DFT results

1. α-cristobalite SiO₂(101) with 4.9 Q³ silanols/nm², surface O atom (bonded to H and Si, and to Co of the adsorbate; level with the adsorbate-free surface's top heavy atom) beside the adsorbed product of the step O-H* + Co(iPr-amd)2 → O-Co(iPr-amd)* + HiPr-amd (iPr-amd = N,N'-diisopropylacetamidinato), surface coverage 0.61 nm⁻²: PBEsol ΔSCF on r²SCAN+rVV10 geometries (remark: its lab check passed, but had no case like this; the product may have lower forms) core-level O 1s binding energy (from the vacuum level of the adsorbate-free surface, calibrated to one measured line) 538.96 eV, core-level O 1s binding-energy shift (relative to the substrate's own line) 1.02 eV
2. surface-fluorinated (1̄11)-oriented monoclinic HfO₂ (fluorine areal density 18.3 nm⁻²), O atom (bonded to H and O, and to Hf of the surface; donating an H bond to F) of intact adsorbed H2O2, surface coverage 0.76 nm⁻²: r²SCAN ΔSCF on r²SCAN+rVV10 geometries (remark: its lab check passed, but had no case like this; the surface is metastable, as it has a lower form; a bond of the surface opens; less sure, as electrons probably drifted into a level that the hole pulls down) core-level O 1s binding energy (from the vacuum level of the adsorbate-free surface, calibrated to one measured line) 541.52 eV, core-level O 1s binding-energy shift (relative to the substrate's own line) 3.68 eV, final-state (screening) part of the O 1s shift (relative to the substrate's own line) 1.42 eV